Simulation summary

Formula; Space group; System; Method; Result
Li3PrSb2; P-3m1; (01-11) surface, ending in Li over Li and Sb; r2SCAN; work function Φ 2.51 eV
SrCaTi2O6; Pmc21; (010) surface, ending in 2 O over O, from the bulk band edges; r2SCAN; CBM depth below vacuum 3.58 eV